Computed values

We ran r²SCAN+rVV10//rev-vdW-DF2 on CH3C(CH2)N adsorbed on η2-CuAl(001) terminated by Al and Cu (axes b < c < a) (remark: the same calculation in rev-vdW-DF2 missed its lab check) and found that its ΔE_f (vs. CH4(g), NH3(g), H2(g)) is 2.22 eV. When O trapped at a vacancy of Mo in MoSi2 in I4/mmm (O next to 3 Si, including the vacancy's formation, O taken from H2O with release of H2, removed Mo referred to the pure element) is calculated with r²SCAN+rVV10 on rescaled r²SCAN geometries (remark: not checked against measurements; vacancy energies converge slowly with the cell's size in this crystal), the solution energy without ZPE correction is 4.21 eV and the energy of dissolution (r2SCAN ZPVE included) is 3.99 eV. We ran HSE on an N vacancy plus H close to the interface between Al2O3 and the (0001) face of Al0.25Ga0.75N (1.5 Å deep in Al0.25Ga0.75N, interface 1, Ga-face (0001) Al0.25Ga0.75N/Al2O3) (remark: one site in one model; the passivant doesn't stay bonded at the defect; includes a wider rearrangement of the stack; its depth differs with its charge; this method missed its lab check) and found that its +4/+2 trap level above the Al0.25Ga0.75N valence band edge is 2.12 eV and its +2/0 trap level above the Al0.25Ga0.75N valence band edge is 2.62 eV. When an F atom (bonded to C; F-C 1.34 Å; one of 6 alike) of intact adsorbed octafluorocyclobutane on bare AlN(10-10) surface (coverage = 1.08/nm2) is calculated with r²SCAN ΔSCF on r²SCAN+rVV10 geometries (remark: not checked against measurements), the initial-state term of ΔE_B(F 1s) relative to F attached to C in C4F8 gas is 0.50 eV. We ran PBEsol ΔSCF on r²SCAN+rVV10 geometries on a Ta atom (in C16H41N4Ta; bonded to 4 N, and to O of the surface) of reacted Ta(NtBu)(NEt2)3 (turned into C16H41N4Ta (with H2 from the slab, on O)) on OH-terminated amorphous Al2O3 (7.2 OH nm⁻²) (coverage = 0.45/nm2) (remark: not checked against measurements; one small patch, and a learned potential made the glass; the surface is metastable, as it has a lower form; other products may be lower; less sure for a transition metal in a compound) and found that its core-level Ta 4f7/2 binding-energy shift (relative to Ta bonded to 4 N in gaseous Ta(NtBu)(NEt2)3) is 0.69 eV. We ran TASK on O at an interstitial site near the interface between HfO2/SiO2 and strained Si0.5Ge0.5(001) (in-plane lattice parameter of Si) (d = 0.8 Å from interface 1 (upper Si0.5Ge0.5(001)/a-SiO2 interface) into amorphous SiO2, q = 0: 2 Si neighbours, q = -2: 2 Si neighbours) (remark: one site in one model; includes a wider rearrangement of the stack; its rebonding leaves an atom further out short of a bond; not converged with the cell's size; its depth differs with its charge; the same calculation in HSE06 missed its lab check) and found that its effective correlation energy U_eff at charge state -1 is -0.50 eV. We ran r²SCAN on r²SCAN+rVV10 geometries on a C atom (in C4H10O3P; bonded to 2 H and 2 C; one of 2 alike) of reacted BuPO3H2 (split into C4H10O3P (on Ti) and H (on Ti)) on bare TiN(100) (coverage 0.56 per nm²) (remark: other products may be lower; the hole is probably overscreened in this small cell; a charge-transfer final state, so the main line may lie higher) and found that its Bader charge on core-ionised C, counting the hole's positive charge is -1.11 e and its increase in the adsorbate's Bader electron population with the core hole (an overestimate of the charge transfer) is 0.47. We ran r²SCAN on GaN (gallium nitride) in F-43m, No. 216 (tensile axis ∥ [111], all other σ_ij = 0) and found that its transverse strain ε_[1-10] under an applied tensile strain of 1% is -0.2 %, its transverse strain ε_[1-10] under an applied tensile strain of 2.5% is -0.4 %, its transverse strain ε_[1-10] under an applied tensile strain of 5% is -0.8 %, its transverse strain ε_[1-10] under an applied tensile strain of 7.5% is -1.0 %, its transverse strain ε_[1-10] under an applied tensile strain of 10% is -1.2 % and its transverse strain ε_[1-10] under an applied tensile strain of 12.5% is -1.2 %. We ran transition-state theory on r²SCAN+rVV10 on a single Cr adatom at a close-packed step of Al(100) (remark: this method missed its lab check on barriers) and found that its hop frequency per pathway for crossing the descending step at 25 °C is 0.00087 s⁻¹, its hop frequency per pathway for crossing the descending step at 100 °C is 1.3 s⁻¹, its hop frequency per pathway for crossing the descending step at 250 °C is 5300 s⁻¹ and its hop frequency per pathway for crossing the descending step at 400 °C is 540000 s⁻¹. When the band of the Si-O stretch of O bonded to Hf and Si (one mode per cell) at the reacting site before the step O-H* + O-HfCl3* → (O)2HfCl2* + HCl (earlier: HfCl4 binds at O-H and loses Cl as HCl) on amorphous SiO2 with 4.1 OH per nm² (1.5 nm² cell) is calculated with r²SCAN+rVV10 (remark: not checked against measurements; one small patch, and a learned potential made the glass), the infrared intensity per cell for polarization perpendicular to the surface is 330 km/mol. When a Zn atom (bonded to 4 O at 1.89 to 2.15 Å) in amorphous In-Ga-Zn oxide (In:Ga:Zn = 2:1:3) (defect-free, quenched sample 7) is calculated with r²SCAN with semicore states (remark: such values missed their lab check; a learned potential made the glass), the C_Q(⁶⁷Zn) is -25.6 MHz. We ran r²SCAN on Ge on In's site next to Mg on In's site in bixbyite In2O3 in Ia-3 (charge 0, on the In site with 6 O at 2.18 Å and the In site with 6 O at 2.13 to 2.23 Å) and found that its Bader charge on a single O atom at 1.3 Å from the defect centre is -1.33 e, its Bader charge on a single O atom at 1.4 Å from the defect centre is -1.32 e, its Bader charge on a single O atom at 2.5 Å from the defect centre is -1.29 e, its mean Bader charge on 3 O atoms at 2.7 Å from the defect centre is -1.32 e, its mean Bader charge on 2 In atoms at 2.8 Å from the defect centre is 1.93 e and its Bader charge on a single O atom at 3.1 Å from the defect centre is -1.34 e. We ran HSE on Cl_O-Al_Zr in monoclinic zirconia in P21/c, No. 14 (charge +1, spin 1/2, on the O site with 3 Zr at a mean 2.09 Å, about C1 symmetry, nucleus: O with 4 Zr at 2.14 to 2.41 Å, 2.51 Å from the atom with the most spin) (remark: this charge is never the stable one) and found that its ¹⁷O A-tensor eigenvalue of smallest magnitude is -1.78 MHz, its ¹⁷O A-tensor eigenvalue of intermediate magnitude is -1.84 MHz, its largest-magnitude principal value of the ¹⁷O hyperfine tensor is -16.5 MHz and its core spin-polarisation contribution to A_iso(¹⁷O) is 3.77 MHz. When an O atom (bonded to S, and to Si and Ti of the surface) of intact adsorbed SO2 on pristine (001) facet of C54-type TiSi2 (coverage = 0.64/nm2) is calculated with r²SCAN on r²SCAN+rVV10 geometries (remark: the thin slab distorts; the surface is metastable, as it has a lower form; at best metastable, as a reacted form is lower), the initial-state Bader charge of O (no core hole) is -1.35 e, the Bader charge on core-ionised O, counting the hole's positive charge is -0.85 e and the increase in the adsorbate's Bader electron population with the core hole (an overestimate of the charge transfer) is 0.58. When the reaction As-Se + HF → As-F + H-Se of one molecule with one As-Se bond in amorphous phase of As2Se3 (product of attack on As with 3 Se ligands, at one bond of length 2.41 Å selected for a low TS, leaving Se attached to 2 As at 89° relative to the bond) is calculated with r²SCAN+rVV10 (remark: a learned potential made the glass), the r(As_attacked–Se_leaving) is 3.80 Å, the interatomic distance from the attacked As center to the F of the reacting molecule is 1.79 Å, the distance between the F of the molecule and the transferred H is 2.49 Å and the r(leaving Se···transferred H) is 1.48 Å. When Li_i-La_Hf in monoclinic hafnium oxide (charge +1, spin 1/2, about C1 symmetry, nucleus: Hf with 7 O at 2.03 to 2.73 Å and 1 Li at 2.58 Å, 2.73 Å from the atom with the most spin) is calculated with r²SCAN on HSE06 geometries, the Voronoi atomic spin population ρ is -0.010 electrons. We ran r²SCAN on La on Cu's site in amorphous Cu50Ta50 (mean over sites) (remark: this method missed its lab check; a learned potential made the glass; some hops differ from the host atom's; only 1 site gave a value; sites were chosen for an easy hop of the host's atom) and found that its Q − Q_self for the vacancy hop, with Cu as the self-diffusing atom (barrier difference less binding) is -0.84 eV. When a free-standing 0.71 nm thick (111) film of Al3Sc in Pm-3m (3 atomic layers, with 3.5 N atoms/nm² adsorbed in an ordered layer on the top face, 300 K, current along [10-1]) is calculated with r²SCAN (remark: not checked against measurements), the ballistic conductance per unit width for a Fermi level shift of +0.2 eV is 3.10 G₀/nm. When gaseous SeCl(OtBu) (name: (tert-butoxo)chloroselenium) is calculated with ωB97M-V//ωB97X-D3(BJ) (remark: not checked against measurements), the VIE is 8.67 eV, the EA (adiabatic) is 1.67 eV and the anion VDE is 3.52 eV. When the reaction CHCCC* → CCCC* + H* on Al/Ru-terminated RuAl(110) is calculated with harmonic transition-state theory on rev-vdW-DF2 (remark: this method missed its lab check on barriers), the lg(k_fwd/s⁻¹) at 200 °C is 7.6, the lg(k_fwd/s⁻¹) at 300 °C is 8.6, the lg(k_fwd/s⁻¹) at 400 °C is 9.3 and the log10 of the reverse rate constant in s⁻¹ at 300 °C, per site at unit coverages is 7.2. When the reaction Ir(cyclo[CCHCHCHCH])(C2H4)2* → Ir(C2H4)2* + cyclo[CCHCHCHCH]* on Si-terminated IrSi(011) (axes b < a < c) is calculated with harmonic transition-state theory on RPBE//rev-vdW-DF2 (remark: an adsorbate's ring lies on the surface, and has nearly left its metal), the lg(k_fwd/s⁻¹) at 200 °C is 6.0, the lg(k_fwd/s⁻¹) at 300 °C is 7.2 and the lg(k_fwd/s⁻¹) at 400 °C is 8.2. We ran transition-state theory on r²SCAN+rVV10 on the etch step PF3(g) → F (on 1 Ni) + PF2 (on 1 O), which forms POF2, where the POF2 is held as an anion (PF3 breaking its P-F bond) on bare NiO(100) (1.38 nm² cell) (remark: not checked against measurements; no Hubbard U) and found that its log10(rate/s⁻¹) per free site, from the gas at 1 Torr and 25 °C is -0.1, its log10(rate/s⁻¹) per free site, from the gas at 1 Torr and 250 °C is 0.5, its log10(rate/s⁻¹) per free site, from the gas at 1 Torr and 600 °C is 1.1, its log10 of the kinetic constant in s⁻¹ for going from an intermediate over the transition state at 25 °C is -3.6, its log10 of the kinetic constant in s⁻¹ for going from an intermediate over the transition state at 250 °C is 3.8 and its log10 of the kinetic constant in s⁻¹ for going from an intermediate over the transition state at 600 °C is 7.7. When gaseous NiCl2(OH2) (name: aquadichloronickel) is calculated with G0W0@ωB97X-D3(BJ)//ωB97X-D3(BJ) (remark: not checked against measurements), the binding energy of occupied level 7, counted from the highest, with levels of like energy grouped is 11.5 eV, the binding energy of occupied level 8, counted from the highest, with levels of like energy grouped is 11.8 eV, the binding energy of occupied level 9, counted from the highest, with levels of like energy grouped is 12.0 eV, the binding energy of occupied level 10, counted from the highest, with levels of like energy grouped is 12.1 eV, the binding energy of occupied level 11, counted from the highest, with levels of like energy grouped is 12.2 eV and the binding energy of occupied level 12, counted from the highest, with levels of like energy grouped is 12.4 eV. When a C atom (in C2H5Zn; bonded to 3 H and C) of the adsorbed product of the step C-H* + ZnEt2 → C-ZnEt* + C2H6 on diamond (111) capped by a monolayer of H, one on each top C (coverage = 1.14/nm2) is calculated with PBEsol ΔSCF on r²SCAN+rVV10 geometries (remark: its lab check passed, but had no case like this; the product may have lower forms), the C 1s core ionization energy (relative to the vacuum level of the surface with no adsorbate, calibrated using one experimental peak) is 289.05 eV and the C 1s CLS relative to the substrate component is 0.67 eV.